First-principles data

crystal & symmetry & system & functional & remark & result & lab value \\
\hline
FeCo2 & #12 & (001) surface, 7.9 Å thick film & SOGGA & - & density of states N(E) averaged over approximately E_F ± 0.2 eV 1.070 states/eV per atom; spin polarization P close to the Fermi level -67.42 %; max. atomic spin moment m_s 2.621 μ_B & - \\
HfZrBi & Pnma & Pb substituting for Bi, 1 in 8 & MS-B86bl & - & density of states N(E) averaged over approximately E_F ± 0.4 eV 0.812 states/eV per atom & - \\
CaY2Pd & P4/mmm & neutral Pd vacancy, 32-atom cell & GGA-PBEsol & - & density of states N(E) averaged over approximately E_F ± 0.4 eV 1.212 states/eV per atom & - \\
Sc4SiPS2 & #119 & (100) surface, 5.2 Å thick film & GGA-PBEsol & - & work function Φ 3.70 eV & - \\
MgNi2Al & #225 & (110) surface, 6.2 Å thick film & HSE & - & work function Φ 4.38 eV & - \\
CdHg2Zn2Se5 & #119 & - & HSE & - & volume per atom 26.7 Å3/atom & - \\
InAl5N5As & #156 & C_N defect (site 1 of 5), sublattice concentration 1/15 & r²SCAN & doubtful & substitutional energy 1.96 eV & - \\
Mg4Pd3In & #123 & - & r²SCAN+SOC & doubtful: it includes the strain energy of another functional's geometry & E_form -0.57 eV per atom & - \\
NpB12 & Fm-3m & (001) surface, 7.4 Å film & PBEsol+SOC & doubtful & work function Φ 5.15 eV & - \\
AuCu3Zn4 & #123 & Vac_Au^0 defect, calculated in a cell of 32 atoms & r²SCAN & - & density of states N(E) averaged over approximately E_F ± 0.4 eV 0.250 states/eV per atom & - \\
Hf3GaN2 & #194 & Si_Ga defect, doped with 25% silicon & HSE12 & - & density of states N(E) averaged over approximately E_F ± 0.4 eV 0.229 states/eV per atom & - \\
Nb3Se4 & #176 & La_Nb defect, sublattice concentration 1/12 & GGA-PBEsol & - & density of states N(E) averaged over approximately E_F ± 0.4 eV 0.413 states/eV per atom & - \\
Li2TaO3 & #12 & (010) surface, 4.4 Å thick film & LDA & - & electron affinity 2.76 eV & - \\
Mg2Rh3Si & #65 & - & HLE17 & - & calculated electronic band gap 0.00 eV & - \\
rock-salt LaN & #225 & - & GGA-PBEsol & - & aggregate compressional wave velocity V_P 5.624 km s⁻¹; polycrystalline shear wave velocity 3.133 km s⁻¹; Debye temperature from elastic constants 395.6 K & Debye temperature 300 K (calorimetric) \\
ZnMoF6 & - & Nb_Mo defect in a sheet, sublattice concentration 1/4 & r²SCAN & - & unit-cell edge length a 6.334 Å; lattice constant b 7.936 Å; height difference Δz between the highest and lowest atoms 2.556 Å; avg. dopant–NN distance (6 neighbors) 1.906 Å; per-atom area change ΔA/A_0 0.145 % & - \\